Simulation summary

formula & symmetry & system & theory & remark & result \\
\hline
A-La$_{2}$O$_{3}$ & - & O self-interstitial (O$_\text{i}$), charge -1, spin 1/2, about C2h symmetry, nucleus: La with 8 O at 2.35 to 2.85 Å, 2.65 Å from the atom with the most spin, mean of 4 alike & DD-PBE0 on HSE06 geometries & this charge is never the stable one; the isotropic part lacks core polarization & isotropic part of the ¹³⁹La hyperfine tensor -13.4 MHz; lanthanum-139 axial hyperfine parameter b (with A∥ = a + 2b) 1.73 MHz \\
the gas-phase dissociative ionization e⁻ + SeEtCl → SeEt + Cl⁺ + 2 e⁻ & - & - & B2GP-PLYP-D3(BJ)//ωB97X-D3(BJ) & not checked against measurements & thermodynamic energy threshold E$_{thr}$ at 0 K 15.49 eV \\
the gas-phase dissociation Si(CF3)4 → Si(CF3)3 + CF3 & - & - & PBE0-D3(BJ)//ωB97X-D3(BJ) & not checked against measurements & dissociation energy at 0 K 3.31 eV \\
Si(100)-(2×1), with one Cl on each dimer atom & - & Al atom (bonded to 3 Cl, and to Cl of the surface) of intact adsorbed AlCl3, coverage 0.85 per nm² & r2SCAN on r2SCAN+rVV10 geometries & - & initial-state Bader charge of Al (no core hole) 2.37 e; final-state Bader charge of Al, including the core-hole charge 2.49 e; ΔN$_{Bader}$ of the adsorbate (core-hole state minus ground state, overestimates charge transfer) 0.20 \\
clean Ru(0001) & - & N atom (bonded to 2 C and Hf, and to Ru of the surface; one of 3 alike) of intact adsorbed Hf(NMe2)4, coverage 0.99 per nm² & RPBE ΔSCF on r2SCAN+rVV10 geometries & not checked against measurements & chemical shift of the nitrogen 1s binding energy relative to N with 2 C and one Hf as neighbours in TDMAH vapour, with the surface's pre-adsorption work function added 0.66 eV \\
TiO$_{2}$(001) (anatase, hydroxylated, terminal OH at 4.7 nm⁻²) & - & N atom (in C4H12N2Ti; bonded to 2 C and Ti) of the adsorbed product of the step O-H* + O-Ti(NMe2)3* → (O)2Ti(NMe2)2* + HNMe2 (earlier: Ti(NMe2)4 binds at O-H and loses NMe2 as HNMe2), coverage 0.78 per nm² & r2SCAN ΔSCF on r2SCAN+rVV10 geometries & its lab check passed, but had no case like this; the real surface's full reconstruction is left out; the product may have lower forms & N 1s XPS peak position on a binding-energy scale zeroed at the adsorbate-free surface's vacuum level and calibrated with one measured line 403.19 eV \\
amorphous In-Ga-Zn oxide (In:Ga:Zn = 2:1:2) & - & Zn atom (bonded to 4 O; 3.71 Å from the defect) at an O vacancy holding two H (charge +2; as one H on metal and a hydroxyl; the missing O was bonded to 3 In and 1 Ga; nearest metals Ga at 1.8 Å, In at 2.3 Å, In at 2.5 Å, In at 2.5 Å and Ga at 3.6 Å) & LAK on r2SCAN geometries & such values missed their lab check; a learned potential made the glass; the sign means little, as η is near 1 & ⁶⁷Zn quadrupole coupling C_Q (eQV_zz/h) -24.4 MHz \\
H atom transfer from adsorbed CH$_{3}$NH$_{2}$ to the Si-terminated TaSi$_{2}$(10$\bar{1}$2) surface, leaving CH$_{2}$NH$_{2}$* & - & - & rev-vdW-DF2 & - & length of the breaking C-H bond in the transition state 1.53 Å; magnitude of the imaginary frequency at the transition state in the rigid-slab approximation 1129 1/cm; net Bader charge of the adsorbate at the transition state -0.51 e; zero-point energy contribution to the forward activation barrier -0.18 eV \\
amorphous SiO2 with 4.1 OH per nm² & - & reaction O-H* + Ru(tmm)(CO)3 → O-Ru(CO)3(tmm·H)* (Ru(tmm)(CO)3 = tricarbonyl(trimethylenemethane)ruthenium) at a full inhibitor layer of methanesulfonic acid (bound by MeSO3H + OH* → CH3SO3* + H2O; 3.4 per nm²), less one molecule per cell,, 1.45 nm² cell & ωB97M-V//r2SCAN+rVV10 & not checked against measurements; from a constrained structure, not a true saddle; one patch of a glass that a learned potential made; the slab has a lower form & transition-state energy relative to the separated reactants 0.71 eV; activation energy E$_{a}$ referenced to the adsorbed state 1.57 eV; E$_{TS}$(inhibited) − E$_{TS}$(uninhibited), each at its best site 0.58 eV \\
Rh & Fm$\bar{3}$m & freestanding 1.35 nm thick membrane with (110) surface orientation, made, 10 atomic layers, 300 K, current along [001] & PBEsol + non-self-consistent spin-orbit coupling on rescaled r2SCAN geometries & not checked against measurements; functionals differ widely on its moments & ballistic conductance per unit width G/W 22.6 G₀/nm; ballistic conductance per unit area 1.31 ×10¹⁵ S/m²; ratio of ballistic conductance per cross-sectional area to that of the bulk 0.558; CRTA conductivity divided by the bulk value at identical τ 0.316 \\
Si₂Ge≡Ge• centre near the SiO$_{2}$/relaxed Si$_{0.25}$Ge$_{0.75}$(001) interface & - & 0.9 Å into the Si0.25Ge0.75 from interface 1, total charge +1, reaction: Ge-H + H in a bond of the channel → bare Ge + H2 & HSE06 & one path at one site in one model; this method missed its lab check & E$_{IS}$ relative to isolated DB⁰ + H$_{2}$(g) + h⁺ at the Si$_{0.25}$Ge$_{0.75}$ VBM -0.29 eV; transition-state energy relative to an isolated neutral dangling bond, gas-phase H$_{2}$ and a hole at the valence-band maximum of Si$_{0.25}$Ge$_{0.75}$ 0.82 eV; product-state energy referenced to the neutral dangling bond alone, gaseous H$_{2}$ and a hole at the valence band edge of Si$_{0.25}$Ge$_{0.75}$ 0.38 eV \\
Tc + Au system (two neutral atoms in free space) & - & lowest electronic state found, relative to the separate atoms & scalar-relativistic PBE0 & not checked against measurements & pair interaction energy at an interatomic distance of 1.5 Å 26.68 eV; pair interaction energy at an interatomic distance of 1.6 Å 16.75 eV; pair interaction energy at an interatomic distance of 1.8 Å 5.729 eV; pair interaction energy at an interatomic distance of 2 Å 0.702 eV; pair interaction energy at an interatomic distance of 2.2 Å -1.486 eV \\
LaCoGe$_{3}$ & I4mm & r2SCAN structure & HSE06 + Boltzmann transport with a constant mean free path & the same calculation in r2SCAN missed its lab check & apparent charge-carrier density from the modulus of the mean Hall constant at 295 K 14.7 ×10²² cm⁻³; μ$_{H}$(295 K) per nm of mean free path 0.205 cm2/V·s \\
cubic zinc-blende AlN with 6.25% of the cations substituted by Zn and 2.08% by W & - & stress-free, one quasi-random Al44Zn3WN48 cell & PBEsol & not checked against measurements & lattice constant a 4.397 Å \\
an extra O atom in amorphous W4N & - & in one cell, at the most stable site, with nearby atoms W 2.08, W 2.09, W 2.14, W 2.14 Å away & r2SCAN & a most stable site has a host atom moved to another place, and a lower one may have been missed; a learned potential made the glass & partial charge on oxygen from Bader analysis -1.17 e; est. partial vol. of O 1.9 Å3; Δr$_{max}$ over all host atoms (found for N) 2.69 Å \\
fluorinated rutile GeO2(110), with 5.6 terminal F and 5.6 bridging F per nm² & - & band of the Ge-F stretch of F bonded to Ge (6 modes per cell), 1.1 nm² cell & PBEsol & not checked against measurements & out-of-plane IR intensity per cell 170 km/mol \\
amorphous In-Ga-O with In:Ga = 1:2 & - & 14 O atoms (those within 4 Å of the defect) at an O vacancy holding one H (charge -1; as H on metal; the missing O was bonded to 1 In and 3 Ga; nearest metals In at 2.0 Å, Ga at 2.1 Å, Ga at 2.2 Å, Ga at 2.4 Å and Ga at 3.2 Å) & r2SCAN & not checked against measurements; a learned potential made the glass; metals trap two of the electrons, and in HSE06 such forms are almost never as stable as charge +1; without the cell's charged background, about 0.2 eV higher per unit of positive charge & average initial-state O 1s BE shift vs. the same atoms in the defect-free cell -0.01 eV \\
Ga dangling bond back-bonded to three N atoms near the Si$_{3}$N$_{4}$/GaN(1$\bar{1}$00) interface & - & 0.7 Å into the GaN from interface 1, total charge 0, reaction: Ga• + H2 → Ga-H + H & LC-ωPBE & one path at one site in one model; a doubtful saddle; no saddle lies above both ends; not checked against measurements & transition-state energy relative to the isolated neutral dangling bond and gas-phase H$_{2}$ 1.54 eV \\
amorphous In-Ga oxide (In:Ga = 1:1) & - & O atom (bonded to 1 In and 2 Ga; 3.14 Å from the defect) at interstitial H (charge -1; as H on metal; nearest metals Ga at 1.6 Å, Ga at 2.5 Å, Ga at 2.5 Å, In at 2.9 Å and Ga at 3.2 Å) & r2SCAN & such values missed their lab check; a learned potential made the glass; usually not the lowest form at this charge & electric quadrupole coupling constant C_Q of the O-17 nucleus 6.10 MHz; asymmetry parameter of the nuclear quadrupole interaction 0.40 \\
non-crystalline In–Ga–Zn oxide with [In]:[Ga]:[Zn] = 4:2:3 & - & O atom (neighbours Zn at 1.98 Å (which has 4 O), Zn at 2.00 Å (4 O), In at 2.13 Å (6 O), Zn at 2.16 Å (5 O)), defect-free, quenched sample 4, 1 eV broadening, energy scale calibrated to ZnO's measured peak & LAK with a full core hole on r2SCAN geometries & such values missed their lab check; a learned potential made the glass & X-ray absorption onset E$_{onset}$ at the O K edge (0.25 Mb criterion) 531.15 eV; centre of gravity of the oxygen K-edge X-ray absorption spectrum over 528–548 eV 538.52 eV; energy position of peak 1 of 3 in the O K-edge X-ray absorption near-edge structure 534.2 eV; energy of the 2nd of 3 peaks in the O K-edge XANES 538.8 eV; photon energy at the 3rd of 3 O K-edge absorption maxima 542.0 eV \\
Gd-doped wurtzite AlN with Gd on 16.7% of cation sites & - & (0001) film at -2% biaxial strain, one quasi-random Al40Gd8N48 cell, uniform polarization reversal through the layered hexagonal structure & LDA & not checked against measurements & ferroelectric switching barrier 536.7 meV per formula unit; end-point energy difference of the switching path (final minus initial) at fixed dopant arrangement 8.6 meV per formula unit \\
polar orthorhombic Hf$_{0.5}$Zr$_{0.5}$O$_{2}$ whose cation sites are 3.12% Ga and 3.12% Sc, with 1.56% of the O sites vacant to compensate & - & stress-free, one quasi-random Hf15Zr15GaScO63 cell & r2SCAN+rVV10 & - & average Bader charge per Ga atom 1.99 e; average Bader charge per Hf atom 2.73 e; average Bader charge per Zr atom 2.69 e; average Bader charge per Sc atom 2.13 e; average Bader charge per O atom -1.35 e \\
wurtzite Al0.67Sc0.33N with Ga on 8.33% of the cation sites & - & (0001) film at -3% biaxial strain, one quasi-random Al28Sc16Ga4N48 cell, single domain & PBEsol & the same calculation in r2SCAN+rVV10 missed its lab check & piezoelectric modulus d$_{33}$,f of a laterally clamped film along the surface normal 5.33 pm/V \\
aqueous cleavage of the Si-Si bond of Si(SiH3)(NH2)(OH)-SiH3 (a cluster model of silicon with nitrogen) by OH⁻ & - & 3 further explicit waters, etchant at 1 mol/L, associative path & ωB97M-V/SMD//B3LYP-D4 & this method missed its lab check & electronic energy change from the isolated reactants to the product complex -172.0 kJ mol⁻¹ \\
rutile TiO$_{2}$ & - & (110) film clamped to the lattice of RhO2, space group Cmm2, the ideal rutile cell's axes a ≤ b & LDA & the same calculation in PBEsol on the r2SCAN+rVV10 structure missed its lab check & optical relative permittivity parallel to a 7.65; high-frequency relative permittivity ε$_{∞}$ in the b direction 7.65; clamped-ion dielectric constant in the c direction 8.22 \\
TaReSi & Ima2 & r2SCAN structure, axes c < a < b & r2SCAN with spin–orbit coupling + Boltzmann transport with a constant mean free path & not checked against measurements & transverse ordinary magnetoresistance Δρ/ρ$_{0}$ (three-axis mean, B × mean free path = 100 T·nm) 1.7 %; transverse ordinary magnetoresistance Δρ/ρ$_{0}$ (three-axis mean, B × mean free path = 1000 T·nm) 57 %; orbital contribution to the longitudinal magnetoresistance at Bλ = 100 T nm, averaged over x, y and z 0.47 %; orbital contribution to the longitudinal magnetoresistance at Bλ = 1000 T nm, averaged over x, y and z 10 % \\
cubic diamond (C) & - & substitutional Cd impurity (Cd$_\text{C}$), charge +1, 3 unpaired electrons & HSE06 & its small supercell probably lowers the symmetry; from a small supercell, whose images affect the defect strongly & Cd self-force constant along the softest principal axis 37.4 eV/Å²; middle eigenvalue of the on-site force-constant matrix of Cd 37.5 eV/Å²; largest eigenvalue of the on-site force-constant matrix of Cd 37.5 eV/Å² \\
interstitial H in amorphous In-Ga oxide (In:Ga = 1:5) & - & charge -1, as a hydroxyl whose O is bonded to Ga at 1.97 Å, In at 2.21 Å, In at 2.63 Å, with the next O 1.61 Å from H & r2SCAN & a learned potential made the glass; this method's wavenumbers just missed their lab check & harmonic O–H bond-stretching wavenumber 3146 1/cm; r(O–H) 0.992 Å; Q$_{B}$(H) 0.61 e \\
TiB$_{2}$ & P6/mmm & 1/3[11$\bar{2}$0](0001) slip, between atomic planes 1.61 Å apart & RPBE on r2SCAN geometries & not checked against measurements & unstable stacking fault energy γ$_{usf}$ with relaxation only normal to the slip plane 3503 mJ/m² \\
amorphous In-Ga-O with In:Ga = 3:1 & - & In atom (bonded to 5 O; to 6 O without the defect; 2.68 Å from the defect) at an O vacancy holding one H (charge +1; as H on metal; the missing O was bonded to 2 In and 2 Ga; nearest metals Ga at 2.0 Å, In at 2.1 Å, Ga at 2.3 Å, In at 2.7 Å and Ga at 3.3 Å) & HSE06 on r2SCAN geometries & such values missed their lab check, which had only other elements; a learned potential made the glass & nuclear quadrupole interaction constant C_Q(¹¹⁵In) 277 MHz \\
monoclinic HfO2(010) between TiN(001) electrodes & - & Ti atom (bonded to 6 N at 1.90 to 2.33 Å; bonded to the added N; in the electrode's outer plane) at N on O's site (2.1 Å into the monoclinic HfO2(010) from the electrode's outer plane) in a stack & LAK ΔSCF on r2SCAN geometries & atoms' shifts narrowly missed their lab check; one small model of the interface; the stack has a lower, rebuilt form; includes a wider rearrangement of the stack; atoms move off their sites & Ti 2p3/2 XPS peak position in binding energy (E$_{F}$ = 0, calibrated to one measured peak) 455.54 eV; Ti 2p core-level shift (CLS) referenced to the mean binding energy within the electrode in the absence of the defect 0.57 eV \\
interstitial H at the Si-terminated CoSi$_{2}$(111)/Ru(0001) coincidence interface & - & one solute atom per 0.86 nm², matched at 7:13 surface cells, rotated by 5.2°, Ru strained by 2% and 2% & r2SCAN & this method missed its lab check; an idealized interface, with no sites tried inside the Ru; the conductor would break within itself first & Rice-Wang change in work of separation per solute atom, solute on the CoSi$_{2}$ fracture surface (negative if embrittling) -0.54 eV; areal change in work of separation caused by the solute (negative if embrittling), solute on the CoSi$_{2}$ fracture surface -0.10 J m⁻² \\